Computed values

With r2SCAN+rVV10, we obtain for Hg₂ZnCl₆ (#15) an energy of formation of -1.0 eV per atom.
Calculations on Li₂CrOsO₆ (#14) with DFT-r2SCAN yield an energy of formation of -1.8 eV per atom.
Calculations on RbPSe₆ (#29) with r2SCAN+rVV10 yield an energy of formation of -0.4 eV per atom.
With DFT-r2SCAN, we obtain for Ti₅CoSb₂ (#140) an energy of formation of -0.5 eV per atom.